WC gives K₂WBr₃Cl₃ [Fmm2] (remark: doubtful: it includes the strain energy of another functional's geometry) a ΔE_mix vs. Fm3̄m K₂WCl₆ and Fm3̄m K₂WBr₆ of 5.216 meV per atom.
PBE gives K₂WBrCl₅ [I4mm] (remark: doubtful: the cell and its end members may not have kept one structure) a ΔE_mix vs. Fm3̄m K₂WCl₆ and Fm3̄m K₂WBr₆ of 2.329 meV per atom.